Computed values

- H-covered Pt(111) at a coverage of 3.7 H atoms/nm², starting from the clean surface, surface area of 0.80 nm² per cell: r2SCAN+rVV10 (remark: from a provisional projection; r2SCAN+rVV10's magnetism here may be an artefact) mean ICOHP of the intact Pt–Pt back bonds before modification, for surface Pt bonded to 1 H of the added atoms -1.08 eV, avg. ICOHP (Pt–Pt back bonds, intact), after modification, surface Pt bound to 1 added H -0.99 eV